Q: What does r2SCAN meta-GGA give for a neutral Ru-on-Cu antisite in tetragonal CuNiRu₂ (space group P4/mmm) (36-site supercell)?
A: The mean outward displacement of first-shell atoms from the defect site is 0.007 Å and the maximum host-atom displacement Δr_max is 0.036 Å.

Q: What does DFT (PBEsol) give for a neutral Y-on-Sc antisite in YSc2N (space group R-3m) (36-atom cell)?
A: The mean outward displacement of first-shell atoms from the defect site is 0.042 Å and the maximum host-atom displacement Δr_max is 0.079 Å.

Task: estimate the r2SCAN meta-GGA result for the neutral Ca vacancy (11-fold site) in hexagonal NiCa₆As₂ (space group P6̄2m) (27-site supercell).
Answer: mean outward displacement of first-shell atoms from the defect site -0.059 Å and maximum host-atom displacement Δr_max 0.604 Å

Task: estimate the r2SCAN meta-GGA result for the neutral N vacancy (site 2 of 6) in trigonal MoW₅N₆ (space group P3m1) (48-site supercell).
Answer: mean outward displacement of first-shell atoms from the defect site -0.109 Å and maximum host-atom displacement Δr_max 0.128 Å

Q: What does r2SCAN meta-GGA give for the neutral W vacancy in cubic Mo₃W (space group Pm3̄n) (32-site supercell)?
A: The mean outward displacement of first-shell atoms from the defect site is -0.040 Å and the maximum host-atom displacement Δr_max is 0.040 Å.

Task: estimate the r2SCAN meta-GGA result for a neutral Si vacancy (next to 5 Si, 3 Ti and 2 W) in Ti3WSi8 (space group C222) (24-atom cell).
Answer: mean outward displacement of first-shell atoms from the defect site -0.046 Å and maximum host-atom displacement Δr_max 0.230 Å

Q: What does r2SCAN meta-GGA give for a neutral P vacancy (site 3 of 5) in InAl5P5Sb (space group Cm) (36-atom cell)?
A: The mean outward displacement of first-shell atoms from the defect site is -0.176 Å and the maximum host-atom displacement Δr_max is 0.729 Å.

Q: What does r2SCAN meta-GGA give for the neutral Pd vacancy in monoclinic AlAu₃Pd (space group C2/m) (30-site supercell)?
A: The mean outward displacement of first-shell atoms from the defect site is -0.046 Å and the maximum host-atom displacement Δr_max is 0.207 Å.

Q: What does r2SCAN meta-GGA give for a neutral In-on-Ru antisite in tetragonal In₂Ru (space group P4/mmm) (24-site supercell)?
A: The mean outward displacement of first-shell atoms from the defect site is 0.054 Å and the maximum host-atom displacement Δr_max is 0.271 Å.

Q: What does r2SCAN meta-GGA give for the neutral C vacancy in hexagonal Nb₂CP (space group P6₃/mmc) (32-site supercell)?
A: The mean outward displacement of first-shell atoms from the defect site is 0.052 Å and the maximum host-atom displacement Δr_max is 0.055 Å.

Task: estimate the r2SCAN meta-GGA result for the neutral Fe vacancy in hexagonal FeCa₃N₃ (space group P6₃/m) (28-site supercell).
Answer: mean outward displacement of first-shell atoms from the defect site 0.400 Å and maximum host-atom displacement Δr_max 0.404 Å

Q: What does r2SCAN meta-GGA give for the neutral In vacancy (next to 4 P) in trigonal Al₆In₂P₅As₃ (space group P3m1) (64-site supercell)?
A: The mean outward displacement of first-shell atoms from the defect site is -0.172 Å and the maximum host-atom displacement Δr_max is 0.264 Å.

Task: estimate the r2SCAN meta-GGA result for a neutral W-on-As antisite (8-fold site) in WAs2 (space group C2/m) (36-atom cell).
Answer: mean outward displacement of first-shell atoms from the defect site -0.030 Å and maximum host-atom displacement Δr_max 0.118 Å

Task: estimate the DFT (PBEsol) result for the neutral Ni vacancy in cubic NiCdRb₂F₆ (space group Fm3̄m) (40-site supercell) (remark: not the ground state).
Answer: mean outward displacement of first-shell atoms from the defect site 0.195 Å and maximum host-atom displacement Δr_max 0.195 Å

Q: What does r2SCAN meta-GGA give for a neutral Tl-on-Ca antisite in cubic Tl₃Ca (space group Pm3̄m) (32-site supercell)?
A: The mean outward displacement of first-shell atoms from the defect site is 0.022 Å and the maximum host-atom displacement Δr_max is 0.022 Å.

Q: What does r2SCAN meta-GGA give for a neutral C vacancy (site 3 of 3) in Si6C5Ge (space group P-4m2) (48-atom cell)?
A: The mean outward displacement of first-shell atoms from the defect site is -0.045 Å and the maximum host-atom displacement Δr_max is 0.091 Å.

Q: What does DFT (PBEsol) give for the neutral Fe vacancy (site 2 of 3) in tetragonal Ni₂Pt₂Co₃Fe₃ (space group P4mm) (40-site supercell)?
A: The mean outward displacement of first-shell atoms from the defect site is -0.061 Å and the maximum host-atom displacement Δr_max is 0.216 Å.

Task: estimate the r2SCAN meta-GGA result for the neutral Sn vacancy in cubic SnCu₄Sb (space group F4̄3m) (24-site supercell).
Answer: mean outward displacement of first-shell atoms from the defect site -0.102 Å and maximum host-atom displacement Δr_max 0.492 Å

Q: What does r2SCAN meta-GGA give for the neutral O vacancy (next to 1 Cd, 2 In and 1 Mg) in monoclinic In₄CdMgO₈ (space group C2/m) (28-site supercell)?
A: The mean outward displacement of first-shell atoms from the defect site is -0.035 Å and the maximum host-atom displacement Δr_max is 0.291 Å.

Task: estimate the r2SCAN meta-GGA result for a neutral Al-on-Pt antisite in Sc2Pt3Al (space group R-3m) (24-atom cell).
Answer: mean outward displacement of first-shell atoms from the defect site -0.004 Å and maximum host-atom displacement Δr_max 0.186 Å

Task: estimate the r2SCAN meta-GGA result for a neutral Al-on-Y antisite in Y3RhAl3Sn2 (space group P31m) (27-atom cell).
Answer: mean outward displacement of first-shell atoms from the defect site -0.026 Å and maximum host-atom displacement Δr_max 0.115 Å

Task: estimate the r²SCAN+D3(BJ) result for the neutral Se vacancy in rhombohedral As₃Se₂ (space group R3̄m) (35-site supercell).
Answer: mean outward displacement of first-shell atoms from the defect site 0.191 Å and maximum host-atom displacement Δr_max 0.485 Å

Q: What does r2SCAN meta-GGA give for the neutral Al vacancy in tetragonal AlGa₆Mg (space group P4/mmm) (32-site supercell)?
A: The mean outward displacement of first-shell atoms from the defect site is -0.083 Å and the maximum host-atom displacement Δr_max is 0.110 Å.

Q: What does r2SCAN meta-GGA give for a neutral Si-on-C antisite in tetragonal LaRbSiC₄N₈ (space group I4̄) (30-site supercell)?
A: The mean outward displacement of first-shell atoms from the defect site is 0.258 Å and the maximum host-atom displacement Δr_max is 1.094 Å.